formula; symmetry; case; method; remark; result
AlN; P63mc; H on N's site at the threading screw (c-type) dislocation, Burgers vector [0001], line along [0001], lowest core structure found, one defect per 10.0 Å of line; DFT-r2SCAN; this method missed its lab check in Si; "dislocation binding energy with the Fermi level at the middle of the band gap, positive if attractive, defect charge +2 in the bulk and 0 at the dislocation core 4.92 eV; Eb to the dislocation (q = +2, Eb > 0 attractive) 3.65 eV; Eb to the dislocation (q = +1, Eb > 0 attractive) 4.66 eV; Eb to the dislocation (q = 0, Eb > 0 attractive) 5.21 eV; Eb to the dislocation (q = -1, Eb > 0 attractive) 6.11 eV"
cubic SiC; F-43m, No. 216; Si-site V at the Si core of the 90° Lomer dislocation, Burgers vector 1/2⟨110⟩, line along ⟨110⟩, glide plane (001), core structure: 5/7 ring, one defect per 12.3 Å of line; dielectric-dependent r²SCAN hybrid on r²SCAN geometries; "the same calculation in r2SCAN missed its lab check in Si; the crystal between the cell's cores is strongly sheared"; dislocation binding energy with the Fermi level at the middle of the band gap, positive if attractive, defect charge +1 in the bulk and 0 at the dislocation core 1.08 eV
GaP; F-43m; Si on Ga's site at the Ga core of the perfect 60° dislocation, Burgers vector 1/2⟨110⟩, line along ⟨110⟩, glide plane (111), core structure: glide set, with a 5/7 ring and a single period, one defect per 15.4 Å of line; dielectric-dependent r²SCAN hybrid on r²SCAN geometries; "the same calculation in r2SCAN missed its lab check in Si; includes the potential of a charged line, which depends on the cell"; dislocation binding energy with the Fermi level at the middle of the band gap, positive if attractive, defect charge +1 in the bulk and -1 at the dislocation core 0.80 eV
cubic aluminum arsenide AlAs; F-43m, No. 216; Al-site Fe at the 30° As-core Shockley partial, Burgers vector 1/6⟨112⟩, line along ⟨110⟩, glide plane (111), core structure: glide set, with its core atoms paired along the line, one defect per 16.1 Å of line; DFT-r2SCAN; "this method missed its lab check in Si; includes the potential of a charged line, which depends on the cell"; Eb to the dislocation (q = -1, Eb > 0 attractive) 0.64 eV
Nb; Im-3m; S on Nb's site at the 1/2⟨111⟩ edge dislocation, Burgers vector 1/2⟨111⟩, line along ⟨112⟩, glide plane (110), one defect per 8.0 Å of line; RPBE on PBEsol geometries; the same calculation in r2SCAN missed its lab check in other metals; Eb to the dislocation, positive if attractive 1.25 eV
hexagonal Zr; P6_3/mmc, No. 194; Sn_Zr at the prismatic ⟨a⟩ edge dislocation, Burgers vector 1/3⟨11-20⟩, line along [0001], glide plane (1-100), one defect per 10.2 Å of line; r²SCAN on PBEsol geometries; this method missed its lab check in other metals; Eb to the dislocation, positive if attractive 0.37 eV
Si; Fd-3m; interstitial Hf at the 30° Shockley partial, Burgers vector 1/6⟨112⟩, line along ⟨110⟩, glide plane (111), core structure: glide set, with its core atoms paired along the line, one defect per 15.4 Å of line; HSE06 on r²SCAN geometries; the same calculation in r2SCAN missed its lab check; "Eb to the dislocation (q = +1, Eb > 0 attractive) 0.59 eV; Eb to the dislocation (q = +2, Eb > 0 attractive) 0.73 eV; Eb to the dislocation (q = 0, Eb > 0 attractive) 0.85 eV"
hexagonal gallium nitride GaN; P6_3mc, No. 186; Ni substituting for Ga at an undissociated basal screw dislocation, Burgers vector 1/3⟨11-20⟩, line along ⟨11-20⟩, core structure: shuffle set, in the middle of a six-membered ring, one defect per 12.7 Å of line; DFT-r2SCAN; this method missed its lab check in Si; "segregation energy to the dislocation with EF at VBM + 0.16 eV, sign chosen so that positive means attraction 0.71 eV; segregation energy to the dislocation with EF at VBM + 2.15 eV, sign chosen so that positive means attraction 0.93 eV"
cubic C; Fd-3m, No. 227; substitutional Sn on the C site at the 30° Shockley partial dislocation, Burgers vector 1/6⟨112⟩, line along ⟨110⟩, glide plane (111), core structure: glide set, with its core atoms paired along the line, one defect per 10.1 Å of line; dielectric-dependent r²SCAN hybrid on r²SCAN geometries; the same calculation in r2SCAN missed its lab check in Si; Eb to the dislocation (q = 0, Eb > 0 attractive) 3.43 eV
cubic Ge; Fd-3m, No. 227; Na on an interstitial site at the 90° Lomer dislocation, Burgers vector 1/2⟨110⟩, line along ⟨110⟩, glide plane (001), core structure: 5/7 ring, one defect per 16.1 Å of line; HSE06 on r²SCAN geometries; "the same calculation in r2SCAN missed its lab check in Si; an electronic state is unsure; the crystal between the cell's cores is strongly sheared"; Eb to the dislocation (q = +1, Eb > 0 attractive) 1.30 eV
GaAs; F-43m; Be on Ga's site at the As core of the Frank partial of vacancy type, Burgers vector 1/3⟨111⟩, line along ⟨110⟩, fault plane (111), lowest core structure found, one defect per 16.0 Å of line; DFT-r2SCAN; "this method missed its lab check in Si; includes the potential of a charged line, which depends on the cell"; "segregation energy to the dislocation with EF at VBM + 0.09 eV, sign chosen so that positive means attraction 0.66 eV; segregation energy to the dislocation with EF at VBM + 0.85 eV, sign chosen so that positive means attraction 0.04 eV"
CdTe; F-43m; Sn on Cd's site at the Te core of the 30° Shockley partial, Burgers vector 1/6⟨112⟩, line along ⟨110⟩, glide plane (111), lowest core structure found, one defect per 18.5 Å of line; DFT-r2SCAN; "this method missed its lab check in Si; includes the potential of a charged line, which depends on the cell"; "segregation energy to the dislocation with EF at VBM + 0.51 eV, sign chosen so that positive means attraction 0.91 eV; segregation energy to the dislocation with EF at VBM + 1.12 eV, sign chosen so that positive means attraction 0.45 eV"